First-principles data

crystal	space group	case	method	result	observed
V2BO6C	P2/c	-	r2SCAN	D_calc 3.95 g/cc; decomposition energy ΔEd (compound minus competing phases) 67 meV/atom; cohesive energy 6.26 eV per atom; DOS at the Fermi level 0.12 per eV per atom	-
Mn3GeO6	R3	-	r2SCAN+U	D_calc 5.33 g/cc; decomposition energy ΔEd (compound minus competing phases) 25 meV/atom	-
MnNiZnO4	Imma	-	PBE	D_calc 5.57 g/cc; decomposition energy ΔEd (compound minus competing phases) 9 meV/atom; cohesive energy 4.55 eV per atom; DOS at the Fermi level 0.06 per eV per atom	-
W2NiC2	I4/mmm	no spin	r2SCAN	D_calc 13.77 g/cc; cohesive energy 7.01 eV per atom; DOS at the Fermi level 0.52 per eV per atom	-
CrCl2·2H2O	C2/m	-	r2SCAN+rVV10	D_calc 2.36 g/cc; decomposition energy ΔEd (compound minus competing phases) 34 meV/atom; cohesive energy 3.60 eV per atom	-
VO2	P4/nmm	-	r2SCAN+U	D_calc 4.32 g/cc; decomposition energy ΔEd (compound minus competing phases) 116 meV/atom	VO2 (P21/c): density 4.65 g/cm³ (specific gravity)
Ni2CuO3	C2/m	-	r2SCAN+U	D_calc 6.70 g/cc	-
PtRhSi	Pnma	non-spin-polarized	r2SCAN	D_calc 13.10 g/cc; cohesive energy 5.99 eV per atom; DOS at the Fermi level 0.46 per eV per atom	-
Li2SbO4	Imma	-	PBE	D_calc 4.20 g/cc; decomposition energy ΔEd (compound minus competing phases) 170 meV/atom; cohesive energy 4.10 eV per atom; DOS at the Fermi level 0.28 per eV per atom	-
In3Pt2	P-3m1	-	r2SCAN	D_calc 12.13 g/cc; decomposition energy ΔEd (compound minus competing phases) 14 meV/atom; cohesive energy 4.31 eV per atom; DOS at the Fermi level 0.20 per eV per atom	-
Sn2ZnCl6	P2/c	-	r2SCAN+rVV10	D_calc 3.40 g/cc; decomposition energy ΔEd (compound minus competing phases) 34 meV/atom; cohesive energy 3.08 eV per atom	-
K3Ag3Bi2	R-3m	-	r2SCAN	D_calc 5.55 g/cc; decomposition energy ΔEd (compound minus competing phases) -7 meV/atom; cohesive energy 2.31 eV per atom	-